Simulation summary

With DFT (r2SCAN), we obtain for a Ga atom (bonded to 4 O; 3.94 Å from the defect) at interstitial H (charge +1; as a hydroxyl; nearest metals Ga at 2.3 Å, Ga at 2.4 Å, Ga at 2.6 Å, Ga at 3.3 Å and Ga at 3.3 Å) in amorphous Ga-Zn oxide (Ga:Zn = 2:1) (remark: not checked against measurements; a learned potential made the glass; without the cell's charged background, about 0.2 eV higher per unit of positive charge; with the core hole its sign may differ) an initial-state Ga 1s core-level binding energy shift relative to the Ga average in the defect-free film of 0.11 eV and an initial-state contribution to the Ga 1s binding energy shift, referenced to the same atom with no defect present of -0.04 eV.
Calculations on the reaction Zr* + 4 F* + 2 SiI4(g) → Zr vacancy + ZrF2I2(g) + 2 SiFI3(g) at a top Zr atom (originally bonded to 6 F) on beta-ZrF$_{4}$ ($\bar{1}$11) (1.80 nm² cell) with HSE06-D3(BJ)//r²SCAN+rVV10 (remark: r2SCAN+rVV10 missed its lab check on which materials etch) yield an overall reaction energy, normalized per atom removed of 2.12 eV.
With ωB97M-V/SMD//B3LYP-D4, we obtain for the Si-Si bond of Si(OH)-Si at a corner of an H-terminated ten-atom silicon cluster (a (111) surface model), oxidized by the ClO⁻ anion in water (3 further explicit waters, etchant at 1 mol/L, one-step oxidation) (remark: this method missed its lab check; only the oxidant's O transfer was searched, and its Cl transfer may be much faster) a free energy of activation ΔG$_{act}$ (25 °C, max. rise from reactants or any prior minimum) of 36.1 kJ/mol, a log10 of the Eyring rate constant per bond (s⁻¹) at 25 °C and 1 M etchant of 6.5 and a log10 of the dilute-limit bimolecular TST rate constant per bond in M⁻¹ s⁻¹ at 25 °C of 6.5.
With LAK on r²SCAN geometries, we obtain for an O atom (bonded to 1 In, 1 Ga and 2 Zn; to 1 In and 3 Zn without the defect; 2.80 Å from the defect) at interstitial H (charge -1; as a hydroxyl; nearest metals Zn at 2.4 Å, Zn at 2.4 Å, Zn at 2.4 Å, Ga at 2.6 Å and In at 2.7 Å) in amorphous InGaZnO_x (In/Ga/Zn molar ratio 5/1/6) (remark: such values missed their lab check; a learned potential made the glass; it may ionize in a larger cell; metals trap two of the electrons, and in HSE06 such forms are almost never as stable as charge +1; includes a lasting rearrangement of the glass) an oxygen-17 quadrupolar coupling C_Q of 2.36 MHz.
With r²SCAN on HSE06 geometries, we obtain for a pair made of a substitutional N impurity at the O site and a substitutional Al impurity at the Si site in zircon (ZrSiO$_{4}$) (charge +3, spin 1/2, about C1 symmetry, nucleus: O with 1 Si at 1.63 Å and 2 Zr at 2.16 to 2.23 Å, 3.17 Å from the atom with the most spin) (remark: in a test radical the isotropic part was over 25% off the all-electron value) a ¹⁷O isotropic hyperfine coupling constant of -1.74 MHz and an anisotropic part b of the ¹⁷O hyperfine interaction (A∥ = a$_{iso}$ + 2b) of -1.13 MHz.
With HISS, we obtain for a pair made of a substitutional Ta impurity at the Hf site and a substitutional Ba impurity at the Hf site in monoclinic HfO$_{2}$ (P2$_{1}$/c, #14) (net spin 1 μB at charge 0 and 0 μB at charge -1, in a metastable form at charge -1) (remark: one charge is never the lowest (negative U); the host also self-traps holes; such values missed their lab check) a vertical emission energy for radiative hole capture at charge state -1 of 0.46 eV and a vertical valence-band-to-defect transition energy, initial charge 0 of 3.65 eV.
With hybrid DFT (HSE06), we obtain for C on Te's site beside a vacancy of Te in the same plane in free-standing monolayer 2H-MoTe2 (remark: not checked against measurements) an E$_{b}$ for neutral defects (energy released on pairing) of 0.03 eV.
Calculations on the reaction Al-O + HCl → Al-Cl + H-O of one molecule with one Al-O bond in Al$_{2}$SiO$_{5}$ (amorphous) (lowest found in a search over such bonds) with r²SCAN+rVV10 (remark: barely checked against measurements; a learned potential made the glass; probably about 0.2 eV too low, to judge by coupled cluster on molecules; the search is unsure in glasses with a metal; the molecule may have easier ways to react) yield a transition-state energy relative to the gas-phase molecule and pristine glass of -0.30 eV.
Calculations on interstitial P in zinc-blende InP (net spin 0 μB at charge +1 and 1 μB at charge 0) with DFT (r2SCAN) (remark: a lower electronic state was found; one vibration describes it poorly; such barriers missed their lab check, and real ones can be far lower) yield a classical h⁺ capture barrier (CCD curve crossing, q$_{initial}$ = 0) of 0.00 eV.
Calculations on the Mo interstitial in wurtzite GaN (P6$_{3}$mc, #186) (charge +2, spin 1, about Cs symmetry, nucleus: Ga with 3 N at 1.81 to 2.07 Å, 1 Mo at 2.31 Å and 1 Ga at 2.73 Å, 2.31 Å from the atom with the most spin) with PBEsol on HSE06 geometries (remark: the isotropic part lacks core polarization) yield an A$_{iso}$(⁶⁹Ga) of -101 MHz and a Ga-69 dipolar hyperfine constant A$_{dip}$ (A∥ = A$_{iso}$ + 2A_dip) of -0.59 MHz.
Calculations on the reaction Rh(cod)(Cp)* → Rh(cyclo[CCH2CH2CHCHCH2CH2CH])(Cp)* + H* on Rh(211) precovered with 11.2 H per nm² (1.78 nm² cell, cod: 1,5-cyclooctadiene) with rev-vdW-DF2 (remark: the barrier may be too high, as the path starts above the reactants' lowest state) yield a C-H bond length in the transition state (breaking bond) of 1.55 Å, a magnitude of the imaginary vibrational wavenumber at the saddle point, slab kept rigid of 769 1/cm, a net charge on the adsorbate at the saddle point (Bader partitioning) of -0.10 e and a zero-point energy contribution to the forward activation barrier of -0.23 eV.
With r²SCAN with a full core hole, we obtain for an O atom (neighbours Ga at 2.00 Å (which has 4 O), In at 2.15 Å (5 O), In at 2.24 Å (6 O), In at 2.39 Å (6 O); 2.19 Å from the defect) at an O vacancy (charge +2; the missing O was bonded to 1 In and 3 Ga; nearest metals Ga at 2.2 Å, Ga at 2.3 Å, Ga at 2.3 Å, In at 2.7 Å and Ga at 3.0 Å) in non-crystalline In-Ga oxide of metal composition In:Ga = 1:1 (1 eV broadening, energy scale calibrated to ZnO's measured peak) (remark: such values missed their lab check; a learned potential made the glass) an E$_{onset}$ (O K-edge, σ = 0.25 Mb) of 531.56 eV, a normalized first moment of the O K-edge XAS spectrum over 528–548 eV of 538.47 eV, an oxygen K-edge absorption peak energy (1st of 3 peaks) of 532.9 eV, a position of the 2nd of 3 oxygen K-edge absorption peaks of 536.3 eV and an O K-edge absorption peak energy (3rd of 3 peaks) of 540.2 eV.
Calculations on a Ga atom (bonded to 4 O; 3.33 Å from the defect) at interstitial H (charge -1; as a hydroxyl; nearest metals In at 2.5 Å, Ga at 2.6 Å, Ga at 2.6 Å, In at 3.0 Å and Ga at 3.2 Å) in non-crystalline In-Ga oxide of metal composition In:Ga = 1:5 with LAK on r²SCAN geometries (remark: such values missed their lab check; a learned potential made the glass; metals trap two of the electrons, and in HSE06 such forms are almost never as stable as charge +1) yield a gallium-71 quadrupolar coupling C_Q of -20.3 MHz.
Calculations on a Ga atom (neighbours O at 1.88, 1.90, 1.94 and 2.34 Å; nearest metal Zn at 2.84 Å; 1.65 Å from the defect) with the most spin in its sphere at an O vacancy (charge +1; the missing O was bonded to 2 Ga and 1 Zn; nearest metals Ga at 1.7 Å, Zn at 1.7 Å, Ga at 2.9 Å, Ga at 3.1 Å and Ga at 3.3 Å) in amorphous InGaZnO_x (In/Ga/Zn molar ratio 1/4/1) with DFT (r2SCAN) (remark: a learned potential made the glass; this form is never the stable one in HSE06) yield a s-projected atomic spin population (PAW sphere) of 0.122 electrons, a p component of the local spin magnetization in the PAW sphere of 0.091 electrons and a spin-up minus spin-down d occupation in the atom's PAW sphere of 0.004 electrons.
With DFT (PBEsol), we obtain for the band of the symmetric N-H stretch of hydrogen-bonded NH2 bonded to Si (4 modes per cell) at the reacting site before the step N-H* + Hf(NMe2)4 → N-Hf(NMe2)3* + HNMe2 on β-Si$_{3}$N$_{4}$(10$\bar{1}$0) covered with NH$_{2}$ (4.5 nm⁻²) and NH (4.5 nm⁻²) (1.3 nm² cell) an average length of the stretching bonds of 1.032 Å.
Calculations on a Si dangling bond back-bonded to three O atoms near the Si(001)/SiO$_{2}$ interface, model 4 (3.3 Å into the amorphous SiO2 from interface 1, total charge 0, reaction: Si• + HF → Si-F + H) with r²SCAN + harmonic transition-state theory (remark: one path at one site in one model; the released atom ends up bonded, not free; the reactants have a lower arrangement; only H's modes are counted, with one too many at the saddle; no tunnelling; not checked against measurements) yield a forward H/D kinetic isotope effect at 125 °C of 2.0 and a forward H/D kinetic isotope effect at 400 °C of 1.5.
With DFT (r2SCAN), we obtain for an O atom (bonded to 2 In, 1 Ga and 1 Zn; 2.82 Å from the defect) at an O vacancy with one H 2.7 Å away (charge -1; as H on metal; the missing O was bonded to 1 In and 2 Zn; the metals nearest to the vacant site are Zn at 1.2 Å, Zn at 1.8 Å, In at 2.3 Å, Ga at 2.9 Å and Ga at 2.9 Å) in a-InGaZnO$_{4}$ (remark: such values missed their lab check; a learned potential made the glass; metals trap two of the electrons, and in HSE06 such forms are almost never as stable as charge +1) an oxygen-17 quadrupolar coupling C_Q of -1.77 MHz and an electric-field-gradient (EFG) asymmetry η of 0.28.
With PBEsol on r²SCAN geometries, we obtain for a substitutional Pd impurity at the Si site in CoSi$_{2}$ (Fm$\bar{3}$m, #225) (rich limits set by the pure elements or spontaneous vacancies, ignoring other compounds) (remark: not checked against measurements) a solution energy of Pd under Co-rich conditions, relative to bulk Pd of 0.54 eV and a solution energy of Pd under Si-rich conditions, relative to bulk Pd of 1.41 eV.
With ωB97M-V//ωB97X-D3(BJ), we obtain for the association complex formed by InF3 and SiCl4 in the gas phase before they exchange ligands to yield InClF2 and SiCl3F (singlet) (remark: not checked against measurements) a relative enthalpy ΔH at 298 K (isolated reactants taken as zero) of -38.6 kJ/mol.
Calculations on interstitial Sb in amorphous Ta$_{39}$Al$_{14}$N$_{47}$ (relaxed from the largest voids, mean over sites) with PBEsol on r²SCAN geometries (remark: not checked against measurements; a learned potential made the glass) yield a dissolution energy relative to bulk Sb of 2.18 eV.
With DFT (r2SCAN), we obtain for C substituting for O, with H added, near the a-Al$_{2}$O$_{3}$/a-In$_{3}$GaZn$_{2}$O$_{8}$ interface (0.3 Å into the amorphous Al2O3 from interface 1) (remark: one site in one model; shallow levels aren't counted; the passivant doesn't stay bonded at the defect; includes a wider rearrangement of the stack) a Fermi-level-independent charge state in the band gap of amorphous In$_{3}$GaZn$_{2}$O$_{8}$ of 7 e.
Calculations on an O atom (neighbours Ga at 1.81 Å (which has 4 O), Ga at 1.88 Å (5 O), In at 2.10 Å (6 O); 3.44 Å from the defect) at an O vacancy (charge 0; the missing O was bonded to 3 In and 1 Ga; nearest metals In at 1.9 Å, In at 2.1 Å, In at 2.4 Å, Ga at 2.4 Å and Ga at 3.7 Å) in amorphous InGaZnO_x (In/Ga/Zn molar ratio 3/2/1) (1 eV broadening, energy scale calibrated to ZnO's measured peak) with r²SCAN with a full core hole (remark: such values missed their lab check; a learned potential made the glass; it may ionize in a larger cell) yield an E$_{onset}$ (O K-edge, σ = 0.25 Mb) of 532.36 eV, a normalized first moment of the O K-edge XAS spectrum over 528–548 eV of 539.15 eV, an oxygen K-edge absorption peak energy (1st of 4 peaks) of 534.0 eV, a position of the 2nd of 4 oxygen K-edge absorption peaks of 537.4 eV, an O K-edge absorption peak energy (3rd of 4 peaks) of 540.6 eV and an energy of the 4th of 4 peaks in the oxygen K-edge X-ray absorption spectrum of 546.3 eV.
With PBE0-D3(BJ)/SMD//B3LYP-D4, we obtain for the aqueous oxidation of the Si-As bond of SiH2(OH)-AsH2 (a cluster model of arsenic-doped silicon) by ClO⁻ (3 further explicit waters, etchant at 1 mol/L, one-step oxidation) (remark: this method missed its lab check) a reactant-complex free energy at 25 °C, referenced to the free reactants of 12.7 kJ/mol, a Gibbs energy of the transition state relative to the separated reactants (Si-O forms, As-O forms, Si-As breaks and O-Cl breaks, 25 °C) of 38.6 kJ/mol and a ΔG of the product complex vs. separated reactants (25 °C) of -334.9 kJ/mol.
With DD-RSH-CAM, we obtain for a substitutional Sr impurity at the Al site in AlInP$_{2}$ (P$\bar{4}$m2, #115) (remark: this method missed its lab check) a charge-state transition level (0/−1) referenced to the VBM of 0.46 eV and a charge-state transition level (0/−1) under the CBM of 1.92 eV.
Calculations on Th in fcc Ir: grain-boundary diffusion, Σ9 (221)[1$\bar{1}$0] symmetric tilt with RPBE (remark: the same calculation in r2SCAN missed its lab check) yield an E$_{m}$ of the substitutional Th–Ir vacancy pair along [1$\bar{1}$0] of 3.03 eV and an E$_{m}$ of the substitutional Th–Ir vacancy pair along [11$\bar{4}$] of 4.15 eV.
With RPBE//rev-vdW-DF2, we obtain for NiCl$_{2}$_ad on the NiAl(110) facet terminated by both Al and Ni in the presence of 12.8 preadsorbed aluminum atoms per nm² (0.94 nm² cell) (remark: the same calculation in rev-vdW-DF2 missed its lab check on clean surfaces; it may split as it lands) an adsorption energy, with more negative values meaning stronger binding of -3.81 eV and a weakening of adsorption relative to the clean surface (positive if weaker) of -1.81 eV.
With optB88-vdW//rev-vdW-DF2, we obtain for AlH(CH3)2 adsorbed on Al-terminated θ-CuAl2(001) precovered with 1.1 iPr-amd per nm² (1.83 nm² cell, iPr-amd: N,N'-diisopropylacetamidinate) (remark: the same calculation in rev-vdW-DF2 missed its lab check on clean surfaces; the clean surface's cell may differ in width) a weakening of adsorption relative to the clean surface (positive if weaker) of -0.08 eV.
Calculations on a Ga atom (bonded to 4 O; 3.64 Å from the defect) at interstitial H (charge +1; as a hydroxyl; nearest metals Ga at 2.3 Å, In at 2.6 Å, In at 2.8 Å, Ga at 3.1 Å and In at 3.2 Å) in amorphous InGaZnO_x (In/Ga/Zn molar ratio 2/1/1) with LAK on r²SCAN geometries (remark: such values missed their lab check; a learned potential made the glass; includes a lasting rearrangement of the glass) yield a gallium-71 quadrupolar coupling C_Q of 15.6 MHz.
Calculations on a substitutional Cr impurity at the B site in cubic BAs (F$\bar{4}$3m, #216) (net spin 2 μB at charge +1 and 3 μB at charge 0) with DD-r²SCAN + one-dimensional multiphonon theory with HSE06 coupling (remark: may be a broken-symmetry spin state; from an extrapolated curve; such values missed their lab check badly, and real capture can be far faster) yield a σ$_{p}$ (direct multiphonon, 300 K, q = 0) of 6.6e-15 cm².
Calculations on C$_{2}$H$_{4}$ adsorbed on bare hexagonal La$_{2}$O$_{3}$(0001) (coverage 0.83 per nm², intact) with HSE06-D3//r²SCAN+rVV10 yield an E$_{ad}$ (negative values indicate attraction to the surface) of -0.45 eV.
Calculations on C migration by the interstitial mechanism in HfB2 (P6/mmm) (at the highest saddle for diffusion in three dimensions, C next to 2 B and 2 Hf) with DFT (r2SCAN) yield a shortest C-B interatomic distance of 1.58 Å, a shortest C-Hf interatomic distance of 1.96 Å, a separation of the carbon atom from the closest ideal C-neighboring boron lattice site of 1.56 Å and a jump length λ of the carbon atom of 0.88 Å.
With r²SCAN on HSE06 geometries, we obtain for a substitutional Ni impurity at the Si site in sinoite (Si$_{2}$N$_{2}$O) (charge -1, spin 3/2, about C1 symmetry, nucleus: Ni with 1 O at 1.78 Å and 3 N at 1.87 to 1.88 Å, part of the defect and with the most spin) (remark: transition-metal guests' couplings missed their lab check; the orbital term is left out, and may be large) a b(⁶¹Ni) (A∥ = a$_{iso}$ + 2b) of -8.76 MHz.